DFT results

Q: What does LAK with a full core hole on r2SCAN geometries give for an O atom (neighbours Zn at 1.89 Å (which has 4 O), In at 2.04 Å (6 O), In at 2.04 Å (5 O)) in amorphous InGaZnO4 (cooled at 3 K/ps) (defect-free, quenched sample 1, 1 eV broadening, energy scale calibrated to ZnO's measured peak) (remark: not checked against measurements; a learned potential made the glass)?
A: The peak cross-section of the O K-edge absorption (1st of 5 peaks) is 0.78 Mb, the peak cross-section of the O K-edge absorption (2nd of 5 peaks) is 0.84 Mb, the peak cross-section of the O K-edge absorption (3rd of 5 peaks) is 0.69 Mb, the peak cross-section of the O K-edge absorption (4th of 5 peaks) is 0.34 Mb and the peak cross-section of the O K-edge absorption (5th of 5 peaks) is 0.34 Mb.